When amorphous Co68B16Hf16 is calculated with r2SCAN meta-GGA (remark: a learned potential made the glass), the ρ is 10.15 g/cc, the mean coordination number (MCN) is 11.9, the average distance between bonded atoms is 2.524 Å and the formation energy per atom is -0.0987 eV atom⁻¹.

We ran r2SCAN meta-GGA on Co₇₀Si₁₃B₁₇ glass (at.%) (remark: a learned potential made the glass) and found that its ρ is 7.825 g/cc, its mean coordination number (MCN) is 12.0, its average distance between bonded atoms is 2.409 Å and its formation energy per atom is -0.0620 eV atom⁻¹.

We ran r2SCAN+rVV10 on amorphous Sn₁₃Te₈₇ (at.%) (remark: a learned potential made the glass) and found that its ρ is 5.868 g/cc, its Young's modulus E is 20.5 GPa, its mean coordination number (MCN) is 2.66, its average distance between bonded atoms is 2.920 Å and its formation energy per atom is 0.0487 eV atom⁻¹.

When amorphous SiO₂–Y₂O₃ (82.4 mol% SiO₂, 17.6 mol% Y₂O₃) is calculated with r2SCAN+rVV10 (remark: a learned potential made the glass), the ρ is 3.259 g/cc, the Young's modulus E is 79.2 GPa, the mean cation coordination number is 4.73, the average distance between bonded atoms is 1.904 Å and the formation energy per atom is -3.23 eV atom⁻¹.

When amorphous Al66Zr25Hf9 oxide is calculated with r2SCAN+rVV10 (remark: a learned potential made the glass), the ρ is 4.632 g/cc, the Young's modulus E is 149 GPa, the mean cation coordination number is 5.29, the average distance between bonded atoms is 1.945 Å and the formation energy per atom is -3.40 eV atom⁻¹.

When amorphous La₂O₃–HfO₂–Ta₂O₅ (31.9 mol% La₂O₃, 61.1 mol% HfO₂, 6.9 mol% Ta₂O₅) is calculated with r2SCAN+rVV10 (remark: a learned potential made the glass), the ρ is 7.730 g/cc, the Young's modulus E is 104 GPa, the mean cation coordination number is 6.60, the average distance between bonded atoms is 2.294 Å and the formation energy per atom is -3.70 eV atom⁻¹.

We ran r2SCAN+rVV10 on amorphous HfO₂-SiO₂ (molar ratio 53:47) (remark: a learned potential made the glass) and found that its ρ is 5.896 g/cc, its Young's modulus E is 102 GPa, its mean cation coordination number is 5.17, its average distance between bonded atoms is 1.926 Å and its formation energy per atom is -3.32 eV atom⁻¹.

When amorphous Si59Mg33Al8 oxide is calculated with r2SCAN+rVV10 (remark: a learned potential made the glass), the ρ is 2.649 g/cc, the Young's modulus E is 86.5 GPa, the mean cation coordination number is 4.26, the average distance between bonded atoms is 1.789 Å and the formation energy per atom is -2.99 eV atom⁻¹.

When Co₆₇B₃₃ glass (at.%) is calculated with r2SCAN meta-GGA (remark: a learned potential made the glass), the ρ is 7.944 g/cc, the mean coordination number (MCN) is 11.8, the average distance between bonded atoms is 2.325 Å and the formation energy per atom is -0.00981 eV atom⁻¹.

When amorphous Si₀.₅₃Sr₀.₂₁Y₀.₁₉Ca₀.₀₇O₁.₂₄N₀.₂₅ is calculated with r2SCAN+rVV10 (remark: a learned potential made the glass), the ρ is 3.660 g/cc, the Young's modulus E is 79.7 GPa, the mean cation coordination number is 5.24, the average distance between bonded atoms is 2.147 Å and the formation energy per atom is -2.95 eV atom⁻¹.

When amorphous Al₂O₃–SiO₂–MgO–K₂O (19.3 mol% Al₂O₃, 36 mol% SiO₂, 30.7 mol% MgO, 14 mol% K₂O) is calculated with r2SCAN+rVV10 (remark: a learned potential made the glass), the ρ is 2.571 g/cc, the Young's modulus E is 72.4 GPa, the mean cation coordination number is 4.84, the average distance between bonded atoms is 2.142 Å and the formation energy per atom is -2.95 eV atom⁻¹.

When amorphous As48In17Se35 is calculated with r2SCAN+rVV10 (remark: a learned potential made the glass), the ρ is 5.098 g/cc, the Young's modulus E is 26.2 GPa, the mean coordination number (MCN) is 3.16, the average distance between bonded atoms is 2.583 Å and the formation energy per atom is -0.167 eV atom⁻¹.